Simulation summary

crystal & space group & case & functional & remark & relative enthalpy ΔH vs. the P42/mnm polymorph [meV/atom] \\
\hline
carbon disulphide & #205 & P = 2 GPa & LDA & - & -10.90 \\
CSe2 & Pbcn & at 4 GPa & SCAN & doubtful: it includes the strain energy of another functional's geometry & -21.03 \\
carbon ditelluride & #92 & P = 2 GPa & SCAN & doubtful: it includes the strain energy of another functional's geometry & -280.8 \\
sulphur & #92 & P = 4 GPa & optB88-vdW & - & -0.96 \\